Calculated properties

tetragonal RuO₂(101)/cubic Li₃NbO₄(110) junction | r2SCAN+rVV10 (remark: this method failed a lab check: work of separation) | work of separation 0.79 J/m²
rhombohedral NiS(112̄0)/cubic Li₃NbO₄(110) | r2SCAN+rVV10 with HSE06 band edges (remark: this method failed a lab check: a barrier's change between two metals on one substrate) | electron barrier 2.25 eV | hole barrier 3.23 eV
Ru₂P/Cd₂SeTe(110) Schottky contact | DFT-r2SCAN | interface energy 0.96 J/m²
monoclinic AlGa₃N₄(010) [wurtzite (11-20)] grown on cubic Sr₃BiN(100) | r2SCAN+rVV10 with HSE06 band edges | valence offset (film less substrate) -2.57 eV | conduction offset (film less substrate) 0.43 eV
interface between Rh(111) and Ti-ended Ti₂AlN(0001) | r2SCAN+rVV10 | spacing 2.15 Å
hexagonal La(0001)/hexagonal WS₂(0001) junction | r2SCAN+rVV10 (remark: this method failed a lab check: work of separation) | work of separation 1.20 J/m²
Zn₃Si on top of a-ZrO₂ | DFT-r2SCAN (remark: a learned potential made the glass; this method failed a lab check: effective work function on HfO₂) | effective work function 3.942 eV
P-3m1 La2O3(0001) on Fm-3m VN(100) | r2SCAN+rVV10 (remark: this method missed its lab check) | static permittivity of the film along the normal 25.3
tetragonal Pt₂Si(100)/cubic PbSe(100) junction | r2SCAN+rVV10 | shortest distance across 2.55 Å | interface dipole 1.11 eV
largely disordered NiTi on top of a-HfSiO₄ | DFT-r2SCAN (remark: a learned potential made the glass) | work function of the parted electrode 3.447 eV | unrelaxed work of separation 2.820 J/m²
largely disordered Ca₃Ru on top of a-Al₂O₃ | DFT-r2SCAN (remark: a learned potential made the glass) | work function of the parted electrode 2.802 eV | unrelaxed work of separation 3.680 J/m²
orthorhombic LaScO₃(100)/hexagonal WC(101̄0) junction | r2SCAN+rVV10 (remark: an idealized interface; this method failed its lab check) | inverse interface capacitance with relaxed ions 0.8 m²/F | added equivalent oxide thickness with relaxed ions 0.3 Å
C₄₉-TiSi₂/F-terminated diamond(001) Schottky contact | DFT-r2SCAN | interface energy -2.72 J/m²
P3121 GeO2(10-11) on P2/c ScNbO4(010) | r2SCAN+rVV10 with HSE06 band edges | valence offset (film less substrate) -0.34 eV | conduction offset (film less substrate) -0.04 eV
tetragonal InGaP₂(112) [zincblende (110)] grown on tetragonal CdSiAs₂(110), coincidence cell 3 | r2SCAN+rVV10 with dielectric-dependent hybrid r2SCAN band edges (remark: not checked against measurements) | valence offset (film less substrate) -0.19 eV | conduction offset (film less substrate) 0.16 eV
orthorhombic ScAlN₂(010) [wurtzite (10-10)]/cubic SrTe(100) junction | r2SCAN+rVV10 | work of separation 0.73 J/m² | shortest distance across 2.72 Å | interface dipole -0.51 eV